DFT results

Q: What does rev-vdW-DF2 give for the (11-20) facet of TaNb2VC2 (#156) (t_film = 9.2 Å)?
A: The work function Φ is 3.62 eV.

Q: What does HSE06 give for the (100) surface of Mn4Co3Ni (I4/mmm) (6.0 Å film)?
A: The work function Φ is 4.05 eV.

Task: estimate the r²SCAN result for the (110) facet of NiAu4 (#87) (t_film = 4.5 Å).
Answer: work function Φ 5.28 eV

Task: estimate the r²SCAN result for the (010) facet of Ta3W3Mo2 (#71) (t_film = 11.3 Å).
Answer: work function Φ 4.79 eV

Task: estimate the r²SCAN result for the (010) facet of Sr3Ga4 (#71) (t_film = 7.1 Å).
Answer: work function Φ 3.22 eV

Task: estimate the HSE03 result for the (10-10) facet of Mg5Bi (#155) (t_film = 6.4 Å) (remark: doubtful).
Answer: work function Φ 3.43 eV

Q: What does MS-PBEl give for the (100) facet of CoTe2 (#12) (t_film = 9.6 Å)?
A: The work function Φ is 4.79 eV.

Task: estimate the TM result for the (110) facet of La2AlSi (#11) (t_film = 10.0 Å).
Answer: work function Φ 2.75 eV

Q: What does vdW-DF-cx give for the (100) facet of NiAl2 (#71) (t_film = 4.7 Å)?
A: The work function Φ is 4.28 eV.

Q: What does PBEsol give for the (10-10) facet of Fe2Ge (#189) (t_film = 17.1 Å)?
A: The work function Φ is 4.76 eV.

Task: estimate the PBEsol result for the (110) facet of V9Mo2 (#12) (t_film = 7.9 Å).
Answer: work function Φ 4.13 eV

Task: estimate the SOGGA result for the (100) facet of Y2ZnSn (#11) (t_film = 11.2 Å).
Answer: work function Φ 3.74 eV

Q: What does r²SCAN+rVV10 give for the (100) facet of KAgF3 (#62) (t_film = 9.2 Å)?
A: The work function Φ is 6.35 eV.

Task: estimate the LDA result for the (100) facet of Cu2Ru3O8 (#12) (t_film = 4.7 Å).
Answer: work function Φ 5.53 eV

Q: What does HSE06 give for a (110)-oriented film of MnPd4Cu4 (roughly 11 angstroms thick, using the ordered phase's crystallographic axes, outermost copper atoms replaced by silver)?
A: The work function Φ is 4.69 eV.

Task: estimate the HSE06 result for the (101) surface of V8Ru (I4/mmm) (8.4 Å film).
Answer: work function Φ 3.85 eV